Calculated properties

We ran r2SCAN + one-dimensional multiphonon theory with HSE06 coupling on a substitutional barium impurity at the hafnium site next to a substitutional fluorine impurity at the oxygen site in monoclinic hafnium(IV) oxide (P2_1/c) (on O bonded to 3 Hf at 2.08 Å on average, magnetization 1 μB per cell at charge -2 and 0 μB per cell at charge -3) (remark: it has rearranged away from the named sites; one charge is never the lowest (negative U); one charge would lose its carrier to a band; such values missed their lab check badly, and real capture can be far faster) and found that its direct multiphonon electron capture cross-section at 300 K, charge state -2 is 1.5e-22 cm².
When gallium on the arsenic site next to an arsenic monovacancy in zinc-blende gallium monoarsenide (N↑ − N↓ equivalent to 0 μB at q = +1 and 1 μB at q = 0, higher-lying local minimum at q = 0) is calculated with HISS + one-dimensional multiphonon theory with HSE06 coupling (remark: from an extrapolated curve; other routes probably dominate; such values missed their lab check badly, and real capture can be far faster), the direct multiphonon electron capture cross-section at 300 K, charge state +1 is 3.2e-15 cm².
When a substitutional calcium impurity at the gallium site next to a gallium monovacancy in wurtzite gallium mononitride (P6_3mc) (N↑ − N↓ equivalent to 1 μB at q = -1 and 2 μB at q = -2, higher-lying local minimum at q = -2) is calculated with r2SCAN + one-dimensional multiphonon theory with HSE06 coupling (remark: one charge is never the lowest (negative U); the pair isn't bound at some charges; one charge would lose its carrier to a band; from an extrapolated curve; other routes probably dominate; such values missed their lab check badly, and real capture can be far faster), the direct multiphonon-emission cross section for valence-band hole capture at 300 K, q = -2 is 1.6e-22 cm².
When a substitutional chromium impurity at the lanthanum site in A-type lanthanum sesquioxide (overall spin moment 2 μB when the defect charge is +1, 3 μB when it is 0) is calculated with r2SCAN + one-dimensional multiphonon theory with HSE06 coupling (remark: from an extrapolated curve; other routes probably dominate; such values missed their lab check badly, and real capture can be far faster), the direct multiphonon electron capture cross-section at 300 K, charge state +1 is 1.1e-14 cm².